{"compound": "RuMo2Se4", "space_group": "P1, triclinic", "method": "r2SCAN", "E above hull [meV per atom]": 48, "atomisation energy per atom [eV per atom]": 4.58, "calculated density [g cm⁻³]": 6.65}
{"compound": "Li2Ba2PuO6", "space_group": "R-3m, rhombohedral", "method": "r2SCAN", "magnetic moment per atom [μ_B/atom]": 0.00}
{"compound": "iron trialuminide", "space_group": "Cmcm, orthorhombic", "method": "r2SCAN", "Re εr at 633 nm wavelength": 12, "imaginary part of the dielectric function at 633 nm": 11}
{"compound": "(C2H6OS)(CHBr3)", "space_group": "Cc, monoclinic", "method": "r2SCAN+rVV10", "E_f [eV per atom]": -0.19}